According to LDA, monoclinic CaN₆Zr₅(010) (space group C2/m) (14.6 Å thin film) has a near-Fermi-level density of states (DOS, window half-width ≈ 0.2 eV) of 0.322 states/eV per atom.

According to PBEsol, the (110) surface of Mg2ZnS2Se (space group Cmc21) (18.0 Å film) has a surface energy σ of 0.47 J/m2.

At the HSE06 level, the (010) surface of Rb2TiF5 (space group Immm) (9.5 Å film) (remark: doubtful: it includes the strain energy of another functional's geometry) shows a surface energy σ of 0.50 J/m2.

At the MS-PBEl level, tetragonal Hf₂Si₂W(100) (space group P4/mbm) (13.2 Å thin film) shows a near-Fermi-level density of states (DOS, window half-width ≈ 0.2 eV) of 0.628 states/eV per atom.

At the PBEsol+DMFT level, a Pt atom occupying a Ni lattice site in tetragonal CuGa₂Ir₄Ni (space group P4/mmm) (1 of 4 replaced) shows a largest long-lived d-shell local moment in the paramagnetic state of 0.388 μB and a largest unscreened (instantaneous) d-shell local moment of 1.075 μB.

According to HSE06, Au substituting for Pt (site 2 of 5) in Ru7Rh2Pt5 (space group P3m1) (6.67% Au) has a near-Fermi-level density of states (DOS, window half-width ≈ 0.4 eV) of 0.891 states/eV per atom.

At the PBEsol+DMFT level, the (001) surface of MnNi3Ga (space group C2/c) (8.2 Å film) shows a largest long-lived d-shell local moment in the paramagnetic state of 3.712 μB and a largest unscreened (instantaneous) d-shell local moment of 3.833 μB.

At the HSE06 level, a neutral native Sb interstitial in tetragonal Al₃Ga₂Sb₅ (space group I-4m2) (30-site supercell, all Δμ = 0 relative to the elemental phases) (remark: doubtful: it includes the strain energy of another functional's geometry) shows a defect formation energy of 3.81 eV.

According to OFR2, a Fe atom occupying a Ni lattice site in orthorhombic C₂NiTi₄ (space group Cmcm) (1 of 6 replaced) has a near-Fermi-level density of states (DOS, window half-width ≈ 0.4 eV) of 0.576 states/eV per atom.

At the HSE06 level, tetragonal SrTe₂ (space group I4/mcm) shows a calculated band gap of 0.92 eV.

At the r2SCAN level, a neutral In vacancy (site 3 of 3) in CoIn6 (space group P4/mmm) (28-atom cell, In-rich) shows a defect formation energy of 0.05 eV.

According to PBEsol, orthorhombic Nb₂O₈RuW (space group Cmmm) has a bulk elastic modulus of 263 GPa.